First-principles data

1. GeSiO$_{4}$ in P2$_{1}$, +0.8% (001) biaxial strain: HSE06@PBE calculated lowest direct band-gap energy E$_{dir}$ 6.091 eV
2. paratellurite (TeO$_{2}$): PBEsol relative total energy (P212121 phase taken as zero) -8.88 meV per atom
3. Bi$_{2}$VBa in I4/mmm: r²SCAN net magnetic moment μ 0.00 μB per atom
4. PbSi$_{5}$C$_{6}$ in P3m1: GFN1-xTB (tight binding) mean atomic volume 12.2 Å3/atom
5. NiScP in Pnma: LDA calculated bandgap energy 0.00 eV
6. CoIrRuTa in Pmmm, [010] axis strained uniaxially by +1.2%: PBE a-axis lattice constant 3.779 Å, b-axis lattice constant 3.867 Å, c-axis length 3.862 Å, theoretical density 15.69 g/cm3, mean distance to the closest neighbouring atom 2.702 Å, smallest first-neighbour distance of cobalt 2.702 Å
7. GeBiScTe$_{4}$, 2D sheet: r²SCAN (remark: without LO-TO splitting) highest optical phonon frequency at Γ 232 1/cm
8. W$_{2}$NbGe$_{3}$Si$_{3}$ in I4mm, -2% (100) biaxial strain: PBEsol (remark: doubtful) energy relative to the unstrained structure 13.52 meV per atom
9. MnP-type SnPd, +1% biaxial strain parallel to (010), zero out-of-plane strain: PBEsol mean distance to the closest neighbouring atom 2.670 Å, smallest first-neighbour distance of tin 2.670 Å, maximum first-shell Sn–neighbour separation r$_{max}$ 2.818 Å
10. CuCl$_{2}$, 2D sheet: PBEsol (remark: doubtful) E$_{vac}$ − E$_{F}$ 6.42 eV
11. Ni$_{2}$Ir$_{2}$SiGe$_{3}$ in Pm, +3% (001) biaxial strain: PBE DOS within ~0.2 eV of E$_{F}$ 0.312 states/eV per atom
12. AlGa$_{2}$As$_{2}$P in I-4m2: HSE06 calculated lowest direct band-gap energy E$_{dir}$ 1.977 eV
13. Ru$_{6}$NbAl in P4/mmm, +2.4% (001) biaxial strain: r²SCAN mean atomic volume 14.3 Å3/atom
14. α-MoSi$_{2}$ in I4/mmm, +1.5% (110) biaxial strain: r²SCAN DOS within ~0.2 eV of E$_{F}$ 0.075 states/eV per atom
15. AgAlTe2 in P-3m1, +3% biaxial strain in the (0001) plane, other dimensions held: PW91 (remark: doubtful) DOS within ~0.2 eV of E$_{F}$ 0.159 states/eV per atom
16. Sn$_{6}$S$_{5}$Se in P2/m: r²SCAN theoretical density 5.272 g/cm3, mean distance to the closest neighbouring atom 2.909 Å, a-axis lattice constant 7.153 Å, b-axis lattice constant 4.139 Å, c-axis length 10.12 Å, β (conventional cell) 90.08 deg